DFT results

With HSE06+D3, we obtain for Tl2Se [P31m] an atomic volume of 29.5 A^3/atom.
Calculations on Ni2CoO4 spinel [Fd-3m] (wavelength: 633, thickness: 10) with r²SCAN (remark: only rough, in a semimetal) yield a ratio of the second-largest to the largest principal plasma energy of 1.